First-principles data

* CClN (Pmmn): rVV10 softest optical mode frequency at q = 0 (negative if unstable) 78.70 cm^-1
* Rb₂Cu₂TeSe (Amm2): PBEsol softest optical mode frequency at q = 0 (negative if unstable) 17.80 cm^-1, mean electronic dielectric constant ε_∞ 4.907, long-wavelength index of refraction (isotropic average) 2.215
* Ir₂Co₅NiGe₄ (Fmm2): SevenNet-0 (machine-learned potential) softest optical mode frequency at q = 0 (negative if unstable) 26.69 cm^-1
* CuGeSbTe (R3m), on the lattice of CuGeAsTe: HSE06 softest optical mode frequency at q = 0 (negative if unstable) 32.69 cm^-1